DFT results

CoPr2BaS5 (I4/mcm); r²SCAN; electron density-of-states effective mass: 2.0 m0; effective conduction band density of states (300 K): 7.2e+19 per cm³; separation between the lowest conduction band and the next one of the same spin: 0.40 eV; hole mass: 1.8 m0; m*_DOS,h: 3.6 m0; Nv at room temperature: 1.7e+20 per cm³
Sn2Y4Sb (I-42d); r²SCAN; B0: 65 GPa
Zr4CO (Pnc2); r²SCAN; Vzz at the C nucleus: -0.61 ×10²¹ V/m²; asymmetry parameter η of the C EFG tensor: 1; Vzz at the O nucleus: 0.35 ×10²¹ V/m²; asymmetry parameter η of the O EFG tensor: 0.83; size of the O NMR quadrupolar coupling CQ: 0.216 MHz; highest nuclear quadrupole resonance frequency of oxygen: 0.059 MHz
Ga3In4ZnBa2 (P-4m2); r²SCAN; enthalpy of formation: -0.47 eV atom⁻¹
Ag3(SO4)F (P-43m); r²SCAN; elastic modulus c11: 81.0 GPa; elastic modulus c12: 70.4 GPa; elastic modulus c44: 9.1 GPa
Cu2NiSnS4 (P1); r²SCAN; Fermi-level density of states: 0.10 per eV per atom
IrRuMg4Ge2 (P-6m2); r²SCAN; DOS at EF with SOC: 0.50 per eV per atom
Tl2UO10P2 (P-1); r²SCAN; enthalpy of formation: -2.26 eV atom⁻¹
ZnCoMg (Imma); r²SCAN; elastic modulus c11: 198 GPa; elastic modulus c12: 27.5 GPa; elastic modulus c13: 71.8 GPa; elastic modulus c22: 157 GPa; elastic modulus c23: 75.1 GPa; elastic modulus c33: 168 GPa
ScMg3Cu8 (R3m); r²SCAN; 3d orbital population per Sc atom (occupied states): 2.1; Sc 3d-band center vs. EF (occupied states): -2.13 eV; 3d orbital population per Cu atom (occupied states): 9.8; Cu 3d-band center vs. EF (occupied states): -3.21 eV
Ca2Ni3PdP4 (P-4m2); r²SCAN; mean Ca Bader volume: 12.2 Å3; mean Ni Bader volume: 12.5 Å3; mean Pd Bader volume: 17.2 Å3; mean P Bader volume: 17.7 Å3
Sn3Ni5Sr (Cmcm); r²SCAN; enthalpy of formation: -0.23 eV atom⁻¹
C6H4BrClO (P21/c); r2SCAN+rVV10; Vzz at the O nucleus: 14.5 ×10²¹ V/m²; asymmetry parameter η of the O EFG tensor: 0.78; size of the O NMR quadrupolar coupling CQ: 8.95 MHz; highest nuclear quadrupole resonance frequency of oxygen: 2.46 MHz; Vzz at the Br nucleus: 77.6 ×10²¹ V/m²; asymmetry parameter η of the Br EFG tensor: 0.10
VK2I4Br2 (C2/m); r2SCAN+U+rVV10; Vzz at the Br nucleus: 18.5 ×10²¹ V/m²; asymmetry parameter η of the Br EFG tensor: 0.02; size of the Br NMR quadrupolar coupling CQ: 138 MHz; highest nuclear quadrupole resonance frequency of bromine: 69.2 MHz
GaMnMg2N4 (Pmn21); r²SCAN; slope of Eg versus pressure: 11.5 meV/GPa; calculated band gap volume deformation potential: -1.80 eV; calculated logarithmic volume derivative of the minimum direct bandgap: -0.97 eV; d(log moment)/d(log volume): 0.37; modulus of hydrostatic compression: 156 GPa
C13H18N2OS (Cc); r2SCAN+rVV10; first-neighbor distance r(H–N): 1.03 Å; first-neighbor distance r(C–H): 1.08 Å; first-neighbor distance r(C–N): 1.35 Å; first-neighbor distance r(C–O): 1.36 Å; distance between nearest carbon atoms: 1.38 Å; first-neighbor distance r(C–S): 1.70 Å
Be4TeO7 (F-43m); r²SCAN; slope of Eg versus pressure: 42.3 meV/GPa; calculated band gap volume deformation potential: -8.53 eV; calculated logarithmic volume derivative of the minimum direct bandgap: -8.53 eV; modulus of hydrostatic compression: 201 GPa
PuAgRbSe2S (P21/m); r2SCAN+rVV10; first-neighbor distance r(Ag–Se): 2.64 Å; first-neighbor distance r(Pu–S): 2.72 Å; first-neighbor distance r(Rb–S): 3.38 Å
Au10LaBa (Pmmm); r²SCAN; Fermi-level DOS projected onto Ba 5d orbitals (per eV per Ba atom): 0.57; Fermi-level DOS projected onto La 5d orbitals (per eV per La atom): 1.03; Fermi-level DOS projected onto La 4f orbitals (per eV per La atom): 0.11; Fermi-level DOS projected onto Au 5d orbitals (per eV per Au atom): 0.13
RuFe2Si (Pmmm); r²SCAN; mean Fe Bader volume: 10.6 Å3; mean Ru Bader volume: 15.8 Å3; mean Si Bader volume: 11.4 Å3
BaSiAs2O8 (C2/m); r²SCAN; Vzz at the Ba nucleus: -12.5 ×10²¹ V/m²; asymmetry parameter η of the Ba EFG tensor: 0.21; size of the Ba NMR quadrupolar coupling CQ: 71.3 MHz; highest nuclear quadrupole resonance frequency of barium: 35.9 MHz; Vzz at the Si nucleus: -1.39 ×10²¹ V/m²; asymmetry parameter η of the Si EFG tensor: 0.33
SrZrBi (P4/nmm); r2SCAN+rVV10; enthalpy of formation: -0.69 eV atom⁻¹
YScP2 (R-3m); r²SCAN; first-neighbor distance r(Sc–P): 2.70 Å; first-neighbor distance r(Y–P): 2.81 Å
MoTlRbO4 (P21/m); r²SCAN; Vzz at the Mo nucleus: -3.41 ×10²¹ V/m²; asymmetry parameter η of the Mo EFG tensor: 0.93; size of the Mo NMR quadrupolar coupling CQ: 1.82 MHz; highest nuclear quadrupole resonance frequency of molybdenum: 0.486 MHz
ZnMgBaSi2 (I-4m2); r²SCAN; average Bader charge of Ba: 1.20 e; average Bader charge of Mg: 1.53 e; average Bader charge of Zn: -0.01 e; average Bader charge of Si: -1.36 e
NaTl2PS4 (I-42m); r2SCAN+rVV10; me* (∥ ab): 1.4 m0; effective mass of electrons along the crystallographic c axis: 0.32 m0
In4GeSe4 (Pa-3); r2SCAN+rVV10; Vzz at the Ge nucleus: -0.31 ×10²¹ V/m²; asymmetry parameter η of the Ge EFG tensor: 0.00; size of the Ge NMR quadrupolar coupling CQ: 1.49 MHz; highest nuclear quadrupole resonance frequency of germanium: 0.248 MHz
Ru4ZrY (F-43m); r²SCAN; intraband plasma frequency: 2.83 eV; rms Fermi velocity ⟨v_F²⟩^(1/2): 3.25 ×10⁵ m/s; ρ0λ product: 21.7 ×10⁻¹⁶ Ω m²
CoNi5Pt6 (Immm); r²SCAN; enthalpy of formation: -0.14 eV atom⁻¹
SnGa4Zn4 (C2/m); r²SCAN; Fermi-level density of states: 0.31 per eV per atom
Fr2ZrTe3O12 (R-3m); r²SCAN; enthalpy of formation: -1.76 eV atom⁻¹
Pt6Sc2B (R-3m); r²SCAN; ε″ (interband, 0.5 eV): 27; ε″ (interband, 0.75 eV): 17; ε″ (interband, 1 eV): 20; ε″ (interband, 1.25 eV): 24; ε″ (interband, 1.5 eV): 29; ε″ (interband, 2 eV): 32